Computed values

According to the free ion's multiplets, SmPd₂P₂ (I4/mmm, no. 139) has a free-ion μ_eff of the f ion at 300 K of 1.6 μB.
At the the free ion's multiplets level, URuB₄ (Cmmm, no. 65) shows a free-ion μ_eff of the f ion at 300 K of 3.7 μB.
At the the free ion's multiplets level, KEu₂InS₄ (I-42m, no. 121) shows a free-ion μ_eff of the f ion at 300 K of 7.9 μB.
According to the free ion's multiplets, La5Sm3Mg2Cu2 (F-43m) has a free-ion μ_eff of the f ion at 300 K of 1.6 μB.
At the the free ion's multiplets level, Ce₂PtSi₃ (P6/mmm, no. 191) shows a free-ion μ_eff of the f ion at 300 K of 2.6 μB.
At the the free ion's multiplets level, Sm₂MgCu₂ (P4/mbm, no. 127) shows a free-ion μ_eff of the f ion at 300 K of 1.6 μB.
At the the free ion's multiplets level, Tm₂S₃ (thulium(III) sulfide) (R-3, no. 148) shows a free-ion μ_eff of the f ion at 300 K of 7.6 μB.
According to the free ion's multiplets, YbAsO4 (I41/amd) has a free-ion μ_eff of the f ion at 300 K of 4.5 μB.
At the the free ion's multiplets level, Tb₂Ir₂CuBe (C2/m, no. 12) shows a free-ion μ_eff of the f ion at 300 K of 9.7 μB.
According to the free ion's multiplets, EuCO3 (R3m) has a free-ion μ_eff of the f ion at 300 K of 7.9 μB.
At the the free ion's multiplets level, EuBiThO₅ (P4/nmm, no. 129) shows a free-ion μ_eff of the f ion at 300 K of 3.1 μB.
According to the free ion's multiplets, NaYbSi2O6 (C2/c) has a free-ion μ_eff of the f ion at 300 K of 4.5 μB.
According to the free ion's multiplets, Ce₂O₂(CN₂) (P-3m1, no. 164) has a free-ion μ_eff of the f ion at 300 K of 2.6 μB.